First-principles data

HfF4(100) with one added HfF4 unit, reaction Hf(NH3)* + NH3(g) → Hf(NH3)2* at the added Hf atom (originally bonded to 6 F), 1.52 nm² cell by HSE06-D3(BJ)//r2SCAN+rVV10 (remark: not checked against measurements) → reaction energy of the ligand's uptake -1.51 eV
exposed (100) plane of delta-phase ZnCl₂, reaction Zn(CH3CN)* + CH3CN(g) → Zn(CH3CN)2* at a top Zn atom (originally bonded to 4 Cl), 1.82 nm² slab cell by r2SCAN+rVV10 (remark: not checked against measurements; a state may be metastable) → reaction energy of the ligand's uptake -0.45 eV
(011̄2) InF₃, reaction In* + F* + SiH4(g) → InH* + SiH3F(g) at a top In atom (originally bonded to 6 F), 1.17 nm² slab cell by HSE06-D3(BJ)//r2SCAN+rVV10 (remark: not checked against measurements; a state may be metastable) → reaction energy of the ligand's uptake 0.09 eV
GaF₃ (011̄2) facet at its site of sixfold coordination, reaction Ga(CH3)* + F* + CH4(g) → Ga(CH3)2* + HF(g) at a top Ga atom (originally bonded to 6 F), 2.01 nm² slab cell by rev-vdW-DF2//r2SCAN+rVV10 (remark: not checked against measurements; a state may be metastable) → reaction energy of the ligand's uptake 1.61 eV